According to ωB97M-V//ωB97X-D3(BJ), the gas-phase dissociation InMe(OSiH3)⁺ → In(OSiH3) + CH3⁺ (remark: not checked against measurements) has a dissociation energy at 0 K of 3.56 eV. At the ωB97M-V//ωB97X-D3(BJ) level, the gas-phase dissociation HfF4(NCMe)⁺ (rearranged) → HfF3(NCMe)⁺ + F (NCMe: acetonitrile) (remark: not checked against measurements) shows a dissociation energy at 0 K of 1.23 eV. According to ωB97M-V//ωB97X-D3(BJ), the gas-phase dissociation RuCp(SiH3)(CO)⁺ → RuCp(SiH3)⁺ (rearranged) + CO (remark: not checked against measurements) has a dissociation energy at 0 K of 1.88 eV. According to ωB97M-V//ωB97X-D3(BJ), the breakup of the free negative ion CHI₂⁻ into CHI⁻ and I fragments (remark: not checked against measurements) has a dissociation energy at 0 K of 2.61 eV. At the ωB97M-V//ωB97X-D3(BJ) level, the breakup of the free negative ion AlH₂Br⁻ into AlHBr⁻ and H fragments (remark: not checked against measurements) shows a dissociation energy at 0 K of 2.41 eV. According to ωB97M-V//ωB97X-D3(BJ), the breakup of the free negative ion PO₂H⁻ into P(O)H⁻ and O fragments (remark: not checked against measurements) has a dissociation energy at 0 K of 5.91 eV. According to ωB97M-V//ωB97X-D3(BJ), the gas-phase dissociation HfCp2Me⁻ → HfCpMe⁻ + Cp (remark: not checked against measurements; more diffuse functions might bind the anion more) has a dissociation energy at 0 K of 4.42 eV. At the ωB97M-V//ωB97X-D3(BJ) level, gas-phase elimination of an atomic fluorine anion from FeF₂⁻ to leave FeF (remark: not checked against measurements; a ground state's spin is unsure) shows a dissociation energy at 0 K of 3.97 eV. According to ωB97M-V//ωB97X-D3(BJ), gas-phase elimination of an atomic chlorine anion from IrCl₃(NH₂)⁻ to leave IrCl₂(NH₂) (remark: not checked against measurements; a ground state's spin is unsure) has a dissociation energy at 0 K of 2.72 eV. At the ωB97M-V//ωB97X-D3(BJ) level, the gas-phase dissociation HfCl2(NMe2)⁻ → HfCl(NMe2)⁻ + Cl (remark: not checked against measurements) shows a dissociation energy at 0 K of 5.46 eV. According to ωB97M-V//ωB97X-D3(BJ), the dissociation of gaseous La(NH₂)₃⁻ into La(NH₂)₂ and NH₂⁻ (remark: not checked against measurements) has a dissociation energy at 0 K of 3.57 eV. At the ωB97M-V//ωB97X-D3(BJ) level, the gas-phase fragmentation of AlBr₃⁺ to Br⁺ and neutral AlBr₂ (remark: not checked against measurements) shows a dissociation energy at 0 K of 5.44 eV. According to ωB97M-V//ωB97X-D3(BJ), gas-phase cleavage of Fe(CO)₃(OH₂)⁺ into Fe(CO)₃ and H₂O with charge retention on H₂O (remark: not checked against measurements; a ground state's spin is unsure) has a dissociation energy at 0 K of 7.15 eV. According to ωB97M-V//ωB97X-D3(BJ), the gas-phase dissociation AlMe2(Me-amd)⁺ → AlMe(Me-amd) + CH3⁺ (Me-amd: N,N'-dimethylacetamidinato) (remark: not checked against measurements) has a dissociation energy at 0 K of 5.82 eV. According to ωB97M-V//ωB97X-D3(BJ), the gas-phase dissociation GaMe2(StBu)⁺ → GaMe(StBu)⁺ + CH3 (remark: not checked against measurements) has a dissociation energy at 0 K of 1.11 eV. According to ωB97M-V//ωB97X-D3(BJ), the dissociation of gaseous PH₂(SiH₃)⁺ into isomerized PH(SiH₃)⁺ and atomic H (remark: not checked against measurements) has a dissociation energy at 0 K of 2.11 eV.